W2Ti2S3Te5 (P3m1, no. 156) by r2SCAN meta-GGA (remark: doubtful: it includes the strain energy of another functional's geometry) → formation energy -0.6 eV atom⁻¹
Ti2NbCu3 (Amm2, no. 38) by r2SCAN meta-GGA (remark: doubtful: it includes the strain energy of another functional's geometry) → formation energy 0.1 eV atom⁻¹